Sc6MnGa5 [Immm] / DFT-r2SCAN / number of 3d electrons per scandium atom in filled states: 1.9 / band center ε_3d − E_F of occupied Sc states: -1.81 eV / number of 3d electrons per manganese atom in filled states: 5.6 / band center ε_3d − E_F of occupied Mn states: -2.83 eV / number of 4s electrons per gallium atom in filled states: 1.2 / band center ε_4s − E_F of occupied Ga states: -6.65 eV
FeCo4Pt3 [Immm] / DFT-r2SCAN / number of 3d electrons per iron atom in filled states: 6.5 / band center ε_3d − E_F of occupied Fe states: -3.67 eV / number of 3d electrons per cobalt atom in filled states: 7.7 / band center ε_3d − E_F of occupied Co states: -2.75 eV / number of 5d electrons per platinum atom in filled states: 9.0 / band center ε_5d − E_F of occupied Pt states: -3.92 eV
orthorhombic Ga2RuMg3 [No. 71] / DFT-r2SCAN / number of 4d electrons per ruthenium atom in filled states: 7.8 / band center ε_4d − E_F of occupied Ru states: -2.13 eV / number of 4s electrons per gallium atom in filled states: 1.4 / band center ε_4s − E_F of occupied Ga states: -6.62 eV / number of 4p electrons per gallium atom in filled states: 3.0 / band center ε_4p − E_F of occupied Ga states: -2.78 eV
hexagonal Co7Th2 [No. 194] / DFT-r2SCAN / number of 6d electrons per thorium atom in filled states: 3.2 / band center ε_6d − E_F of occupied Th states: -2.99 eV / number of 5f electrons per thorium atom in filled states: 0.7 / band center ε_5f − E_F of occupied Th states: -1.79 eV / number of 3d electrons per cobalt atom in filled states: 7.8 / band center ε_3d − E_F of occupied Co states: -2.32 eV
tetragonal Rh12VTi3 [No. 123] / DFT-r2SCAN / number of 3d electrons per titanium atom in filled states: 2.7 / band center ε_3d − E_F of occupied Ti states: -2.39 eV / number of 3d electrons per vanadium atom in filled states: 3.7 / band center ε_3d − E_F of occupied V states: -2.28 eV / number of 4d electrons per rhodium atom in filled states: 8.2 / band center ε_4d − E_F of occupied Rh states: -2.92 eV
BaNiIn4 [Cmcm] / DFT-r2SCAN / number of 5p electrons per barium atom in filled states: 5.9 / band center ε_5p − E_F of occupied Ba states: -13.47 eV / number of 3d electrons per nickel atom in filled states: 8.9 / band center ε_3d − E_F of occupied Ni states: -1.62 eV / number of 5s electrons per indium atom in filled states: 1.3 / band center ε_5s − E_F of occupied In states: -5.21 eV
hexagonal Ir3Co3Cr2 [No. 187] / DFT-r2SCAN / number of 3d electrons per chromium atom in filled states: 5.0 / band center ε_3d − E_F of occupied Cr states: -2.62 eV / number of 3d electrons per cobalt atom in filled states: 7.7 / band center ε_3d − E_F of occupied Co states: -2.83 eV / number of 5d electrons per iridium atom in filled states: 7.9 / band center ε_5d − E_F of occupied Ir states: -3.87 eV
orthorhombic RhNi6Co5 [No. 65] / DFT-r2SCAN / number of 3d electrons per cobalt atom in filled states: 7.7 / band center ε_3d − E_F of occupied Co states: -3.01 eV / number of 3d electrons per nickel atom in filled states: 8.8 / band center ε_3d − E_F of occupied Ni states: -2.39 eV / number of 4d electrons per rhodium atom in filled states: 8.4 / band center ε_4d − E_F of occupied Rh states: -3.32 eV